Computed values

Within r²SCAN+rVV10, a surface O atom (bonded to 3 Zn; 2.7 Å below the adsorbate-free surface's top heavy atom) beside intact adsorbed SiMe3(NMe2) on fluorinated wurtzite-phase ZnO(10-10) carrying 11.9 F/nm² (areal coverage of 0.75 per square nanometer) (remark: the surface is metastable, as it has a lower form; a bond of the surface opens) is found to have a shortest O–Zn bond length of 1.87 angstrom and a longest O–Zn bond of 1.91 angstrom.